Computed values

We ran rev-vdW-DF2 on H2O2 adsorbed on the Rh(111) surface with 1.9 preadsorbed EtCp ligands per nm² (1.57 nm² cell) and found that its minimum adsorbate–surface O–Rh distance is 2.28 Å, its r_max(O–H), adsorbate-internal bonds is 1.00 Å and its d(O–O) in the adsorbate is 1.50 Å.